Calculated properties

With r²SCAN, we obtain for $\mathrm{C_{i}}$ diffusion in TaB$_{2}$ [P6/mmm] (at the highest saddle for diffusion in three dimensions, C next to 3 B) (remark: the real crystal is probably full of vacancies, unlike this ideal one) a shortest carbon-boron distance of 1.55 Å, a distance between the C atom and the closest B site of the perfect lattice of 1.43 Å and a C jump distance of 0.81 Å.